Compound; Space group; Functional; Result
disodium zinc pyrophosphate; P42/mnm; DFT-r2SCAN; "nearest neighbours (P–O) 1.50 Å; nearest neighbours (Zn–O) 1.93 Å; nearest neighbours (Na–O) 2.37 Å"
EuInI3; Cmcm; r²SCAN+rVV10; "nearest neighbours (Eu–I) 3.20 Å; nearest neighbours (In–I) 3.39 Å"
Ta2Rh3Pt3; Pmmm; DFT-r2SCAN; "nearest neighbours (Ta–Rh) 2.72 Å; nearest neighbours (Rh–Pt) 2.74 Å; nearest neighbours (Pt–Pt) 2.76 Å"
NbMo2Te6; C2/m; r²SCAN+rVV10; "nearest neighbours (Mo–Te) 2.65 Å; nearest neighbours (Nb–Te) 2.77 Å"
Ba2RuO2Se2; C2/m; DFT-r2SCAN; "nearest neighbours (Ru–O) 1.93 Å; nearest neighbours (Ba–O) 2.55 Å; nearest neighbours (Ru–Se) 2.64 Å"
FeP4O12; P21; r²SCAN+U; "nearest neighbours (P–O) 1.48 Å; nearest neighbours (Fe–O) 1.96 Å"
Cu3Au-type Sc3In; -; DFT-r2SCAN; "nearest neighbours (Sc–In) 3.20 Å; nearest neighbours (Sc–Sc) 3.20 Å"
KLi2NpI6; R3; r²SCAN+rVV10; "nearest neighbours (Li–I) 2.94 Å; nearest neighbours (Np–I) 3.13 Å; nearest neighbours (K–I) 3.36 Å"
Sc12Ni6Sb; Im-3; DFT-r2SCAN; "nearest neighbours (Ni–Ni) 2.38 Å; nearest neighbours (Sc–Ni) 2.41 Å; nearest neighbours (Sc–Sb) 3.21 Å"
K2BaO2; P-3m1; r²SCAN+rVV10; "nearest neighbours (K–O) 2.60 Å; nearest neighbours (Ba–O) 2.81 Å"
CdTaSbO6; P-31c; DFT-r2SCAN; "nearest neighbours (Sb–O) 1.99 Å; nearest neighbours (Ta–O) 1.99 Å; nearest neighbours (Cd–O) 2.35 Å"
Sr3Au2Sb2; C2/m; r²SCAN+rVV10; "nearest neighbours (Au–Au) 2.78 Å; nearest neighbours (Au–Sb) 2.85 Å; nearest neighbours (Sr–Au) 3.18 Å"
V2IrPd; P4/mmm; DFT-r2SCAN; "nearest neighbours (V–Ir) 2.68 Å; nearest neighbours (V–Pd) 2.68 Å"
LaMg2PtSn; I4mm; DFT-r2SCAN; "nearest neighbours (Pt–Sn) 2.68 Å; nearest neighbours (Mg–Pt) 2.69 Å; nearest neighbours (La–Sn) 3.37 Å"
LaPtCuAl5; Imm2; DFT-r2SCAN; "nearest neighbours (Cu–Al) 2.34 Å; nearest neighbours (Pt–Al) 2.41 Å; nearest neighbours (La–Cu) 3.19 Å"
Fe7Ni; Im-3m; DFT-r2SCAN; "nearest neighbours (Fe–Fe) 2.47 Å; nearest neighbours (Fe–Ni) 2.47 Å"
Pd5Si; Cmcm; DFT-r2SCAN; "nearest neighbours (Pd–Si) 2.45 Å; nearest neighbours (Pd–Pd) 2.64 Å"
Cs2MnZrS4; Fddd; r²SCAN+rVV10; "nearest neighbours (Zr–S) 2.40 Å; nearest neighbours (Mn–S) 2.41 Å; nearest neighbours (Cs–S) 3.70 Å"
BaGeSe3; Cmce; r²SCAN+rVV10; "nearest neighbours (Ge–Se) 2.33 Å; nearest neighbours (Ba–Se) 3.37 Å"
Y2ZrIr3; P63/mmc; DFT-r2SCAN; "nearest neighbours (Zr–Ir) 2.70 Å; nearest neighbours (Y–Ir) 3.01 Å"
Ba5Ru2O9Br2; P63/mmc; DFT-r2SCAN; "nearest neighbours (Ru–O) 1.87 Å; nearest neighbours (Ba–O) 2.55 Å; nearest neighbours (Ba–Br) 3.29 Å"
HfVO4; C2/m; r²SCAN+U; "nearest neighbours (V–O) 1.67 Å; nearest neighbours (Hf–O) 2.01 Å"
Y4ZnGa3; Imm2; DFT-r2SCAN; "nearest neighbours (Ga–Ga) 2.58 Å; nearest neighbours (Zn–Ga) 2.69 Å; nearest neighbours (Y–Ga) 3.04 Å; nearest neighbours (Y–Zn) 3.06 Å"
Na5UO5; C2/m; r²SCAN+U; "nearest neighbours (U–O) 2.12 Å; nearest neighbours (Na–O) 2.25 Å"
KNa2Zn2F7; I4/mmm; DFT-r2SCAN; "nearest neighbours (Zn–F) 1.96 Å; nearest neighbours (Na–F) 2.17 Å; nearest neighbours (K–F) 2.84 Å"
SrCuAgSb2; I-4m2; r²SCAN+rVV10; "nearest neighbours (Ag–Sb) 2.72 Å; nearest neighbours (Cu–Sb) 2.72 Å; nearest neighbours (Sr–Sb) 3.54 Å"
C14H12CoN4; C2/c; r²SCAN+rVV10; "nearest neighbours (C–H) 1.08 Å; nearest neighbours (C–N) 1.34 Å; nearest neighbours (C–C) 1.39 Å; nearest neighbours (Co–N) 1.97 Å"
Y2AgAl; Fm-3m; DFT-r2SCAN; "nearest neighbours (Y–Ag) 3.15 Å; nearest neighbours (Y–Al) 3.15 Å"
Y3GeTe2; Immm; r²SCAN+rVV10; "nearest neighbours (Y–Ge) 2.86 Å; nearest neighbours (Y–Te) 3.04 Å"
iron monogermanide; I4/mmm; DFT-r2SCAN; nearest neighbours (Fe–Ge) 2.49 Å
Sr2HfRuO6; Fm-3m; DFT-r2SCAN; "nearest neighbours (Ru–O) 1.97 Å; nearest neighbours (Hf–O) 2.05 Å; nearest neighbours (Sr–O) 2.84 Å"
AgMnBr4; C2/m; r²SCAN+U+rVV10; "nearest neighbours (Mn–Br) 2.62 Å; nearest neighbours (Ag–Br) 2.65 Å"